Computed values

Calculations on SrPdN (P42/mmc, no. 131) with r2SCAN yield an imaginary part of the interband dielectric function at 3 eV of 5.4 and an imaginary part of the interband dielectric function at 5 eV of 5.2.
Calculations on CrMnIrAl (F-43m, no. 216) with r2SCAN yield an imaginary part of the interband dielectric function at 0.5 eV of 9.4, an imaginary part of the interband dielectric function at 0.75 eV of 16, an imaginary part of the interband dielectric function at 1 eV of 17, an imaginary part of the interband dielectric function at 1.25 eV of 14, an imaginary part of the interband dielectric function at 1.5 eV of 16 and an imaginary part of the interband dielectric function at 2 eV of 24.
With r2SCAN, we obtain for Y2ReC2 (Pnma, no. 62) an imaginary part of the interband dielectric function at 3 eV of 11 and an imaginary part of the interband dielectric function at 5 eV of 7.1.
Calculations on Sr5Zn2Sn5 (C2/m, no. 12) with r2SCAN yield an imaginary part of the interband dielectric function at 3 eV of 8.4 and an imaginary part of the interband dielectric function at 5 eV of 5.1.